Computed values

Tl2CdGeTe4 (I-42m); r2SCAN+rVV10; interband spacing to the next-higher band at the electron band edge: 1.86 eV; minimum VB1–VB2 splitting over states near the VBM: 0.51 eV; hole effective mass in the lightest direction: 0.33 m₀; m_h* along the heaviest direction: 1.91 m₀; abs(E_v↑ − E_v↓): 0.00 eV; vertical energy spacing from the valence band edge to the next band below: 0.57 eV
YAlTe3 (Ama2); r2SCAN+rVV10; interband spacing to the next-higher band at the electron band edge: 0.19 eV; minimum VB1–VB2 splitting over states near the VBM: 0.26 eV; hole effective mass in the lightest direction: 0.20 m₀; m_h* along the heaviest direction: 2.68 m₀; abs(E_v↑ − E_v↓): 0.00 eV; vertical energy spacing from the valence band edge to the next band below: 0.35 eV
CdClF (P4/nmm); r2SCAN+rVV10; interband spacing to the next-higher band at the electron band edge: 1.70 eV; minimum VB1–VB2 splitting over states near the VBM: 0.17 eV; hole effective mass in the lightest direction: 1.33 m₀; m_h* along the heaviest direction: 2.86 m₀; abs(E_v↑ − E_v↓): 0.00 eV; vertical energy spacing from the valence band edge to the next band below: 0.55 eV
wurtzite aluminium nitride (P6_3mc); DFT-r2SCAN; interband spacing to the next-higher band at the electron band edge: 2.65 eV; minimum VB1–VB2 splitting over states near the VBM: 0.13 eV; hole effective mass in the lightest direction: 0.42 m₀; m_h* along the heaviest direction: 3.67 m₀; abs(E_v↑ − E_v↓): 0.00 eV; vertical energy spacing from the valence band edge to the next band below: 0.23 eV